## Cs2 I2 O3 (space group R3m)
r2SCAN+rVV10 results
theoretical density: 4.54 g/cm³
energy relative to competing phases: 115 meV per atom
cohesive energy of the solid: 3.04 eV per atom